[rev-vdW-DF2] Ru(acac)2(CO)2 adsorbed on Al-terminated RuAl(100) precovered with 22.3 Ru per nm², 1.61 nm² cell, acac: acetylacetonate (remark: the program warned about an electronic state; the search may have missed a lower arrangement of the layer): nearest surface Ru distance from adsorbate C = 2.10 Å, nearest surface Ru distance from adsorbate O = 2.04 Å, maximum C-C bond length within the adsorbate = 1.53 Å, d_max(Ru-O) within the adsorbate = 2.16 Å, d_max(C-O) within the adsorbate = 1.40 Å, d_max(Ru-C) within the adsorbate = 1.86 Å